First-principles data

1. α-cristobalite SiO2(101) with 2.4 OSiMe3 and 2.4 OH per nm², etch step (*O)Si(CH3)3 + HF(g) + HF(g) → (*O)SiF(CH3)2 + CH4(g) + HF(g) (HF replacing CH3, with a second HF as the proton's relay), 1.63 nm² cell: ωB97M-V//r²SCAN+rVV10 with a CCSD(T) cluster correction (remark: r2SCAN+rVV10 missed its lab check on barriers; a higher saddle may lie on the way) intrinsic activation energy (relative to the adsorbed reactant) 2.18 eV, energy of the TS referenced to the separated reactants 0.90 eV, reverse barrier height referenced to the adsorbed products 3.09 eV, Ea,overall (largest rise from any state to a later one, incl. desorption) 2.18 eV